formula	space group	case	experiment	theory	result
KNaAsH	P3m1, trigonal	-	-	HISS	calculated minimum direct band gap 2.087 eV; direction-averaged hole mass m_h (harmonic mean) 0.846 m₀; arithmetic mean of the Voigt and Reuss shear moduli 8.41 GPa; Young's modulus (Voigt–Reuss–Hill average) 21.67 GPa; elastic constant C11 43.07 GPa; elastic constant C12 16.83 GPa
LiMgGaO₃	Imm2, orthorhombic	-	-	DFT-LDA	calculated minimum direct band gap 3.433 eV
magnesium cyanamide (MgCN₂)	P6₃/mmc, hexagonal	under +2.25% shear between [11̄00] and [112̄0]	-	B1WC	calculated minimum direct band gap 5.229 eV
InAl₄As₂P₃	R3m, rhombohedral	-	-	HSE06 hybrid DFT	calculated minimum direct band gap 2.644 eV
In4GaP5	R3m	on the lattice of In4GaAs5	unstrained Ga0.2In0.8P (alloy, F-43m): band gap = 1.54 eV (single crystal, 300 K, direct, absorption)	HSE06 hybrid DFT	calculated minimum direct band gap 0.709 eV
defect zincblende Si₃P₄	-	(110) biaxial strain, ε = +1.5%	-	PBE0-1/3	calculated minimum direct band gap 2.160 eV
In3GaAlN5	R3m	-	-	HSE06 hybrid DFT	calculated minimum direct band gap 1.143 eV; direction-averaged hole mass m_h (harmonic mean) 0.363 m₀
NbIrSn	F-43m	-	-	HSE06 hybrid DFT	calculated minimum direct band gap 1.849 eV
Na₂GeMoN₄	I4̄, tetragonal	uniaxially strained by -0.8% along [001]	-	HSE06 hybrid DFT	calculated minimum direct band gap 3.089 eV
Sr₂CaSnTe₂Se₂	P2/m, monoclinic	under +3.6% shear between [001] and [010]	-	N12	calculated minimum direct band gap 1.693 eV
SnPtS4	Imma	-	-	HSE12	calculated minimum direct band gap 2.279 eV
Li₂CdSiSe₄	I4̄, tetragonal	-	-	DD-RSH-CAM	calculated minimum direct band gap 4.136 eV